a free-standing (001) film of 6 cation layers cut from monoclinic (P21/c) Hf0.5Zr0.5O2, Hf and Zr in alternate planes, 2×1 cell, bare, doped with 1 Sr for Hf and 1 O vacancy per 53 Å² cell, dopants in the second cation layer at the face with the lower vacuum level before doping | PBEsol on r2SCAN+rVV10 geometries (remark: not checked against measurements; includes a lasting rearrangement of the host) | solution energy relative to rock-salt SrO and monoclinic HfO2: 0.222 eV per Sr | ΔE_vac(doped) − ΔE_vac(undoped), both taken as the originally higher-E_vac face minus the originally lower one: 0.43 eV